[an optimally tuned hybrid (PBE-based)] CuIn₃Se₅ (space group P1, No. 1): optimally tuned αSR = 29.5 %, spread of the WF selected for tuning = 2.64 Å²
[r2SCAN] La₆RhBi₃Se₂ (space group C2/m, No. 12): formation energy = -1.48 eV per atom
[r²SCAN+rVV10] polonium monosulfide (space group Cccm, No. 66): V/N = 28.7 Å^3/atom
[r2SCAN] Ti₉Si₁₂Se₂S (space group Pmmn, No. 59): magnetization M = 0.00 μB/atom
[PBEsol] Y5Ge4Te (space group Pmmn): magnetization M = 0.00 μB/atom
[r2SCAN] Mg2VB5 (space group Cmcm), (150) surface: surface energy = 2.16 J/m²
[r²SCAN+rVV10] Ac₂PtN₃ (space group Immm, No. 71), (110)-oriented surface: surface energy = 1.32 J/m²
[r2SCAN] Pt5Hg2Al (space group P4/mmm): formation energy = -0.33 eV per atom
[r2SCAN] CaZrN₂ (space group R-3m, No. 166): V/N = 13.3 Å^3/atom
[r2SCAN] PbDyCuSe₃ (space group Pnma, No. 62): formation energy = -1.19 eV per atom
[r2SCAN] PdPtSe₂ (space group P2₁/c, No. 14): bulk modulus B0 = 113 GPa
[r²SCAN+U] Mg15V2O18 (space group C2): bulk modulus B0 = 164 GPa
[r2SCAN] La₁₁AgAl₆B₆₀ (space group P4/mmm, No. 123): calculated bandgap = 0.00 eV
[r2SCAN] Zr2Re3Os (space group R-3): V/N = 17.2 Å^3/atom
[r²SCANh] Au₂Ti₅Sn₁₇O₄₈ (space group C2, No. 5) (remark: the magnetic order is undecided): largest site-resolved magnetic moment = 0.42 μB, magnetic polarization J = 0.00 T, magnetic energy difference ΔE = E_other − EFM (lowest-energy other order) = -0.1 meV per magnetic atom
[r²SCAN+rVV10] CsBa₂AgHg₂Te₂Se₂F₂ (space group Cm, No. 8), (021)-oriented surface: surface energy = 0.45 J/m²
[r2SCAN] CaLaYO₄ (space group Pnma, No. 62): magnetization M = 0.00 μB/atom
[r2SCAN] LaInSbN (space group R3m): calculated Eg (direct) = 1.47 eV, calculated band-gap energy (incl. SOC) = 0.92 eV
[r2SCAN] calcium peroxide (space group C2/c, No. 15), (10-1)-oriented surface: surface energy = 0.58 J/m²
[HSE06] Zr₆PtSb₂ (space group P-62m, No. 189): calculated bandgap = 0.00 eV
[r²SCANh] YCd₂AsSe₂ (space group P-3m1, No. 164), neutral missing Se atom: total magnetic moment change ΔM upon vacancy formation = 0.00 μB
[HSE06] Ce₃Y₅O₁₃ (space group R-3, No. 148): calculated Eg (direct) = 0.40 eV
[HSE06] YAl2BO6 (space group P21/c): calculated bandgap = 7.18 eV
[r2SCAN] La3AsSe3 (space group R3c), neutral Se vacancy, Se-rich: ΔEf = 4.27 eV